DFT results

## TiPtNi2Al4 [R3m]
r2SCAN meta-GGA results
formation energy per atom: -0.64 eV per atom

## Bi2Ba5OSe [P4/mmm, no. 123], on the lattice of Ba5Bi2OTe
DFT (PBEsol) results
θ_D from the mean sound velocity: 179.3 K

## RhNaCs2F6 [Fm-3m, no. 225]
HSE06 hybrid DFT results
calculated band gap: 4.44 eV

## TaMoN2 [Pmm2], Pmm2 order with 50% unlike pairs
DFT-LDA results
electronic DOS in a window of about ±0.4 eV centered on the Fermi energy: 0.392 states/eV per atom

## Ni3Sb2 [Ibam, no. 72]
DFT (PBEsol) results
lowest optical-branch frequency at the BZ center (negative for an imaginary mode): 60.73 1/cm

## GaAlTa16 [C2/m, no. 12], at 7.5 GPa
DFT (PBEsol) results
electronic DOS in a window of about ±0.4 eV centered on the Fermi energy: 0.914 states/eV per atom

## Ba2SeH2 [I4/mmm, no. 139]
HSE06 hybrid DFT results
calculated band gap: 2.98 eV

## HfZn2GeO6 [R3, no. 146]
HSE06+BSE results
refractive index n at 589 nm with electron-hole interaction: 2.045

## Co2Ta [Fd-3m, no. 227], -4.5% uniaxial strain along [111], other dimensions held
r2SCAN meta-GGA results
remark: doubtful: the cells may be in different spin or electronic states, so their differences needn't come from the stated change
total magnetic moment per atom: 0.32 μB per atom

## O [I4/mmm], at 2 GPa
optB88-vdW results
mean atomic volume: 10.0 Å³/atom

## GaAl4NP4 [Imm2, no. 44], +1% uniaxial strain along [001]
TASK results
remark: doubtful: the differences between the cells may be largely numerical noise or rounding
electron band mass: 0.30 m_0

## MgAsF5 [Immm, no. 71]
PET-MAD-S 1.6 (machine-learned potential) results
remark: without LO-TO splitting
ω_max(Γ): 741 1/cm